Calculated properties

TiS2 in P42/mnm, tetragonal, under 6 GPa | DFT (LDA) | density of electronic states g(E) within roughly 0.2 eV on either side of the Fermi level 0.171 states/eV per atom
ordered Si0.5Ge0.125Sn0.375 in P2, monoclinic, -1.2% strain applied along the [001] axis | r2SCAN+SOC | density of electronic states g(E) within roughly 0.2 eV on either side of the Fermi level 0.016 states/eV per atom | strain energy per atom 0.971 meV atom⁻¹ | uniaxial stress (tension positive) -0.995 GPa